DFT results

Within PBEsol ΔSCF on r²SCAN geometries, a hydrogen interstitial defect next to silicon at the gallium position in zinc-blende GaAs in F4̄3m, No. 216 (charge 0, atom: As with 1 Si at 2.39 Å and 3 Ga at 2.46 to 2.47 Å, 2.4 Å from the defect) (remark: such values missed their lab check; one k-point can split like atoms by about 0.3 eV) is found to have an As 3d core-level shift relative to the perfect crystal of 0.13 eV.